Calculated properties

r²SCAN on a learned potential's geometries run on an extra F atom in amorphous Hf41Si11N48, mean over cells (remark: a learned potential made the glass) finished: mean hop length along the easiest endless path = 2.0 angstrom
r²SCAN on a learned potential's geometries run on one additional C atom incorporated in an amorphous Ta50Si20N30 matrix, ensemble average over cells (remark: a learned potential made the glass) finished: mean hop length along the easiest endless path = 1.5 angstrom